Simulation summary

## zinc-blende AlAs (space group F-43m, cubic), at a pressure of 4 GPa
PBEsol on HSE06 bands+SOC results
isotropically averaged electron mobility μe at 300 K: 534.0 cm²/(V s)
orientation-averaged mobility of holes at 300 K: 201.4 cm²/(V s)
observed: AlAs (cubic, F-43m) at ambient pressure: electron mobility = 180 cm²/(V s) (300 K); AlAs (zincblende, F-43m) at ambient pressure: hole mobility = 0.02 m²/(V s) (298 K)

## hexagonal GaN
PBEsol on HSE06 bands+SOC results
isotropically averaged electron mobility μe at 300 K: 1613 cm²/(V s)
μe in the basal plane at 300 K: 1673 cm²/(V s)
electron mobility μe in the c direction at 300 K: 1494 cm²/(V s)
average electron mobility in the strained plane at 300 K: 1673 cm²/(V s)
mobility of electrons along the normal to the strained plane at T = 300 K: 1494 cm²/(V s)
orientation-averaged mobility of holes at 300 K: 59.94 cm²/(V s)
observed: electron mobility = 0.12 m²/(V s) (hexagonal, 300 K), electron mobility = 1250 cm²/(V s) (wurtzite, bulk), electron mobility = 900 cm²/(V s) (2H), hole mobility = 30 cm²/(V s) (wurtzite, 300 K)

## TiSiC2 (space group P-4m2), -3% biaxial strain in the (110) plane
PBEsol on HSE06 bands+SOC results
isotropically averaged electron mobility μe at 300 K: 39.45 cm²/(V s)
average electron mobility in the strained plane at 300 K: 25.72 cm²/(V s)
mobility of electrons along the normal to the strained plane at T = 300 K: 66.90 cm²/(V s)
orientation-averaged mobility of holes at 300 K: 353.9 cm²/(V s)
mean mobility of holes parallel to the strained plane at 300 K: 303.7 cm²/(V s)
hole mobility perpendicular to the strained plane at 300 K: 454.4 cm²/(V s)

## MgGeN2 (space group R-3m, rhombohedral), ε_biax = +3% in the (0001) plane
PBEsol on HSE06 bands+SOC results
isotropically averaged electron mobility μe at 300 K: 301.3 cm²/(V s)
average electron mobility in the strained plane at 300 K: 346.7 cm²/(V s)
mobility of electrons along the normal to the strained plane at T = 300 K: 210.4 cm²/(V s)
orientation-averaged mobility of holes at 300 K: 34.96 cm²/(V s)
mean mobility of holes parallel to the strained plane at 300 K: 6.922 cm²/(V s)
hole mobility perpendicular to the strained plane at 300 K: 91.03 cm²/(V s)

## GaYN2 (space group P-4m2, tetragonal)
PBEsol on HSE06 bands+SOC results
remark: doubtful
isotropically averaged electron mobility μe at 300 K: 507.9 cm²/(V s)
μe in the basal plane at 300 K: 496.5 cm²/(V s)
average electron mobility in the strained plane at 300 K: 513.7 cm²/(V s)
mobility of electrons along the normal to the strained plane at T = 300 K: 496.5 cm²/(V s)

## cubic BAs (space group F-43m), +1.5% uniaxial strain along [111]
PBEsol on HSE06 bands+SOC results
isotropically averaged electron mobility μe at 300 K: 1216 cm²/(V s)
μn (∥ stress, 300 K): 1342 cm²/(V s)
average electron mobility perpendicular to the stress at 300 K: 1152 cm²/(V s)
orientation-averaged mobility of holes at 300 K: 3301 cm²/(V s)
300 K mobility of holes in the loading direction: 1411 cm²/(V s)
mean hole mobility transverse to the applied stress at 300 K: 4245 cm²/(V s)

## AlInO3 (space group R3m, rhombohedral), ε_biax = -1.2% in the (0001) plane
PBEsol on HSE06 bands+SOC results
isotropically averaged electron mobility μe at 300 K: 329.5 cm²/(V s)
average electron mobility in the strained plane at 300 K: 338.7 cm²/(V s)
mobility of electrons along the normal to the strained plane at T = 300 K: 311.2 cm²/(V s)

## ZnO (space group F-43m), at 12 GPa
PBEsol on HSE06 bands+SOC results
isotropically averaged electron mobility μe at 300 K: 208.6 cm²/(V s)
observed: ZnO (zincite, P63mc) at ambient pressure: electron mobility = 200 cm²/(V s) (lattice mobility)

## antifluorite Li2Se (space group Fm-3m, cubic)
PBEsol on HSE06 bands+SOC results
isotropically averaged electron mobility μe at 300 K: 118.8 cm²/(V s)
average electron mobility in the strained plane at 300 K: 118.8 cm²/(V s)
mobility of electrons along the normal to the strained plane at T = 300 K: 118.9 cm²/(V s)
orientation-averaged mobility of holes at 300 K: 28.73 cm²/(V s)
mean mobility of holes parallel to the strained plane at 300 K: 28.73 cm²/(V s)
hole mobility perpendicular to the strained plane at 300 K: 28.73 cm²/(V s)

## cubic Rb2Se, at a pressure of 2 GPa
PBEsol on HSE06 bands+SOC results
isotropically averaged electron mobility μe at 300 K: 72.70 cm²/(V s)

## ordered In0.5Al0.5N (space group R3m, rhombohedral)
PBEsol on HSE06 bands+SOC results
isotropically averaged electron mobility μe at 300 K: 1195 cm²/(V s)
μe in the basal plane at 300 K: 1113 cm²/(V s)
electron mobility μe in the c direction at 300 K: 1360 cm²/(V s)
orientation-averaged mobility of holes at 300 K: 49.14 cm²/(V s)
μh (⊥ c, 300 K): 66.93 cm²/(V s)
hole mobility along the c axis at 300 K: 13.55 cm²/(V s)

## wurtzite InN, -1% [0001] uniaxial strain
PBEsol on HSE06 bands+SOC results
remark: doubtful: the result may have an error that comes from the set-up or the analysis
isotropically averaged electron mobility μe at 300 K: 4860 cm²/(V s)
μn (∥ stress, 300 K): 4063 cm²/(V s)
average electron mobility perpendicular to the stress at 300 K: 5259 cm²/(V s)
observed: unstrained InN (P63mc): electron mobility = 3300 cm²/(V s)